First-principles data

## LaLu3Te4F4 [Imm2]
DFT-PBEsol results
remark: doubtful
static permittivity: 24.9

## BaRaSe2 [Pmmn], 2 + 2 superlattice
DFT-r2SCAN results
static permittivity: 12.5